First-principles data

h-BN-like Ga0.75Sc0.25N with 8.33% Lu substitution on the cation sublattice, layers constrained to be planar, stress-free, one quasi-random Ga32Sc12Lu4N48 cell | PBEsol (remark: the same calculation in HSE06 missed its lab check) | calculated energy gap (counting any defect levels) 1.42 eV
zinc blende AlN doped with 33.3% Cr on the cation sites, stress-free, one quasi-random Al32Cr16N48 cell | PBEsol (remark: the same calculation in HSE06 missed its lab check; an electronic state is unsure; a structure has almost no gap, so the k-mesh may be too coarse) | calculated energy gap (counting any defect levels) 0.00 eV
P21/c-phase Hf0.5Zr0.5O2 with an uncompensated oxygen-vacancy concentration of 4.69% of oxygen sites, stress-free, one quasi-random Hf16Zr16O61 cell | PBEsol (remark: not checked against measurements) | calculated energy gap (counting any defect levels) 0.79 eV
antipolar orthorhombic (Pbca) HfO2 with Al on 6.25% of the cation sites and compensating vacancies on 1.56% of the O sites, with the dopants filling adjacent cation planes in turn, normal to the polar phase's c axis, stress-free, Hf30Al2O63 cell | r²SCAN (remark: not checked against measurements) | calculated energy gap (counting any defect levels) 4.77 eV
monoclinic (P21/c) ZrO2 with Si on 6.25% of the cation sites, clamped to the polar phase's (001) plane at +3% biaxial strain, in its own lowest orientation, one quasi-random Zr30Si2O64 cell | PBEsol (remark: not checked against measurements) | calculated energy gap (counting any defect levels) 3.62 eV
vacancy-compensated Sr-doped Pca2₁ ZrO2, Sr on 3.12% of cation sites and vacancies on 1.56% of O sites, (001) film at -3% biaxial strain, one quasi-random Zr31SrO63 cell, uniform polarization reversal with the polar and spacer layers swapping roles | HSE06 on r2SCAN+rVV10 geometries | calculated energy gap (at the transition state) 5.21 eV
rutile-structured TiO2 with 1 strontium substituted for titanium and 1 missing oxygen atom per 16 formula units, lowest arrangement found, stress-free, space group Cm | HSE06 on r2SCAN+rVV10 geometries (remark: not checked against measurements; the rutile cell is partly reconstructed; the rutile cell can't hold a distortion that may lower it) | calculated energy gap 3.60 eV
monoclinic (P21/c) HfO2 with Y on 12.5% of the cation sites, Ti on 6.25% of the cation sites and compensating vacancies on 3.12% of the O sites, stress-free, one quasi-random Hf26Y4Ti2O62 cell | LDA (remark: not checked against measurements) | calculated energy gap (counting any defect levels) 2.92 eV
a bilayer of MoSSe (S-Mo-Se from the bottom) in AbA BcB stacking, sites lettered from the bottom, anions in capitals | r2SCAN+rVV10 (remark: not checked against measurements) | calculated energy gap 0.90 eV
polar Pca2₁ HfO2 with cation-site fractions of 12.5% Lu and 12.5% Ta, stress-free, one quasi-random Hf24Lu4Ta4O64 cell | HSE06 (remark: not checked against measurements) | calculated energy gap (counting any defect levels) 5.28 eV
rutile-structured TiO2 with 2 dysprosium substituted for titanium and 1 missing oxygen atom per 16 formula units, lowest arrangement found, stress-free, space group P1 | PBEsol (remark: not checked against measurements; the rutile cell is partly reconstructed; the rutile cell can't hold a distortion that may lower it; 4f levels left out) | calculated energy gap 2.16 eV
Ti-substituted Hf0.5Zr0.5O2 (monoclinic, P21/c) with a Ti cation fraction of 6.25%, stress-free, one quasi-random Hf15Zr15Ti2O64 cell | HSE06 (remark: not checked against measurements) | calculated energy gap (counting any defect levels) 4.72 eV